Calculated properties

Calculations on the (110) face of chalcopyrite AgGaS2 [#122] (6.1 Å film) with GGA-PBE yield a γ_surf of 0.36 J/m2. With r²SCAN, we obtain for zinc substituting for aluminum in AlN [#216] (12.5% Zn) a total spin moment ms of the cell of 1 Bohr magnetons and a maximum spin magnetic moment on a single atom of 0.101 Bohr magnetons. With r²SCAN, we obtain for Ga5N2P2As [#160] (remark: doubtful: it includes the strain energy of another functional's geometry) a heat of formation of -0.25 eV/atom. Calculations on bromine substituting for sulfur (site 1 of 2) in 4H-SnS2 (1 in 16) with PBE+D3(BJ) yield a substitution energy E_sub of -0.02 eV. With r²SCAN, we obtain for the (010) face of InS [#58] (10.7 Å film) (remark: doubtful: it includes the strain energy of another functional's geometry) a γ_surf of 0.93 J/m2. With LDA, we obtain for neutral phosphorus on the zinc site in ZnGeP2 [#115] (32-atom cell) a calculated HOMO-LUMO gap of 0.000 eV. With GGA-PBEsol, we obtain for Ti2HgSn [Pmmm] a bulk modulus B0 of 118 GPa. With r²SCAN, we obtain for the (10-11) surface of Ag [R-3m] (7.4 Å film) a γ_surf of 0.94 J/m2. Experimentally, Ag (Fm-3m) has a mean surface energy of 1.14 J/m² (crystal-vapour). Calculations on neutral palladium on the selenium site in pyrite-type PdSe2 (24-atom cell, Pd-rich) with GGA-PBEsol yield an energy of formation of 0.46 eV. Calculations on Hf4NbC5 [#139] with GGA-PBEsol yield a mean density of states in a window of roughly ±0.4 eV centred on EF of 0.210 states/eV per atom. Calculations on a freestanding sheet of BiSbSe3 [#160] (3 layers) with HSEsol (remark: doubtful) yield an electron affinity (EA) of 5.07 eV. Calculations on a freestanding sheet of In2SeS [#6] (2 layers) with SCAN yield a valence band maximum below the vacuum level of 6.07 eV. Calculations on the (001) surface of Ga [Cmce] (13.4 Å film) with GGA-PBEsol yield a work function of 4.14 eV. Measurements on Ga (Cmce) find a work function of 4.35 eV (polycrystal, 273 K, photoemission). With GGA-PBE, we obtain for ZrTiO4 [P21/m] a mean separation ⟨d⟩ between zirconium and its 7 closest neighbors of 2.174 Å. With optB88-vdW, we obtain for the neutral germanium vacancy (site 2 of 2) in Ge2InSbTe5 [#156] (36-atom cell, from the pure elements) (remark: doubtful: it includes the strain energy of another functional's geometry) an energy of formation of 0.74 eV. With optB88-vdW, we obtain for a freestanding sheet of 3R-MoSe2 (1 layer) a cleavage energy of 0.42 J/m2. With GGA-PBE, we obtain for arsenic substituting for sulfur in wurtzite CdS (under -0.8% of biaxial strain in the (0001) plane, 25% As) (remark: doubtful) a total spin moment ms of the cell of 0.184 Bohr magnetons and a maximum spin magnetic moment on a single atom of 0.075 Bohr magnetons. Calculations on the (11-20) face of SnSiGe2 [#156] (6.2 Å film, hydrogen-capped) with LDA yield a calculated band-gap energy of 1.81 eV. With GGA-PBEsol, we obtain for the (100) face of BaSrTiO4 [#107] (5.9 Å film) an average nearest-neighbor distance of 2.129 Å, a geometric slab thickness excluding atomic radii of 4.037 Å and a shortest interatomic contact of 1.866 Å. With GGA-PBE, we obtain for the (100) surface of ScGaO3 [C2/m] (6.3 Å film) a valence band maximum below the vacuum level of 6.67 eV. With PBEsol+D3(BJ), we obtain for antifluorite Mg2Ge [#225] an atomic volume of 21.0 Å³/atom. With GGA-PBE, we obtain for copper substituting for tin in a sheet of SnSb2Te4 (1 in 4) a calculated largest energy gap near the Fermi level of 0.573 eV and a calculated HOMO-LUMO gap of 0.000 eV. With r²SCAN, we obtain for the (010) surface of Ni2SiGe [Pmc21] (17.0 Å film) a calculated band-gap energy of 0.00 eV. Calculations on HfWO5 [#6] with GGA-PBEsol yield an atomic volume of 13.6 Å³/atom.